Calculations on HfZr3Ti2Ni2 (I4mm) with optB88-vdW (remark: doubtful: it includes the strain energy of another functional's geometry) yield an energy of mixing from Hf2TiNi and Zr2TiNi in the P4/mmm structure of -0.910 meV/atom.
Calculations on NiTiZrHf (I4/mmm) with optB88-vdW (remark: doubtful: it includes the strain energy of another functional's geometry) yield an energy of mixing from Hf2TiNi and Zr2TiNi in the P4/mmm structure of 1.411 meV/atom.